Calculated properties

[hybrid DFT (HSE06)] V_O–H complex near the a-HfO2/a-SiO2 interface, 0.3 Å deep in a-HfO2, measured from interface 1 (remark: one site in one model; shallow levels aren't counted; the passivant doesn't stay bonded at the defect; includes a wider rearrangement of the stack; its depth differs with its charge): lowest-formation-energy charge state with the Fermi level at the valence band edge of amorphous HfO2 = 3 e, equilibrium charge state at EF = EC in a-HfO2 = -1 e